r2SCAN run on PbHgSSe (P3m1) finished: length of lattice vector a = 4.293 Å, unit-cell edge length c = 7.179 Å, crystallographic density D_x = 7.519 g cm⁻³, mean distance to the closest neighbouring atom = 2.644 Å
r2SCAN run on BeZn3Te4 (P-43m), -1.5% biaxial strain in the (001) plane finished: static k value = 10
rev-vdW-DF2 run on In₆AsSb₅ (No. 25) (remark: doubtful: it includes the strain energy of another functional's geometry) finished: formation energy per atom = -0.1 eV per atom
LDA run on YIn₂SbTe₆ (No. 6), with the lattice vectors of BiIn₂SbTe₆ (remark: doubtful: the gap is so narrow that the bands may be crossed or inverted) finished: computed minimum direct band gap = 0.443 eV
vdW-DF2 run on WMo₂S₅Se (No. 156) finished: directionally averaged hole effective mass (harmonic mean) = 1.029 mₑ
MACE-MPA-0 (machine-learned potential) run on BeCu₂SnTe₄ (No. 82), uniaxially strained by -0.8% along [100] finished: frequency of the lowest Γ-point optical mode (negative values denote imaginary frequencies) = 59.48 cm-1
vdW-DF-C09 run on MgLuAu₂Zn₂ (No. 164) finished: average volume per atom = 18 Å³ per atom
PBEsol run on AlB2N3 (P-4m2), at 4.5 GPa (remark: without LO-TO splitting) finished: highest optical phonon frequency at Γ = 1166 cm-1
HSE06 run on Ag₂Si (No. 166), with the lattice vectors of Li₂Si finished: computed VBM–CBM gap = 0.0 eV
HSE06 run on ScAlWO6 (P312) finished: computed minimum direct band gap = 4.319 eV
MACE-MPA-0 (machine-learned potential) run on Al₅N₂Sb₂P (No. 8) (remark: doubtful: it relaxed to a cell whose proportions differ from the given one's by over 8%) finished: K_0 = 93 GPa
r2SCAN run on VFe2Ni (R-3m) (remark: doubtful) finished: average volume per atom = 12 Å³ per atom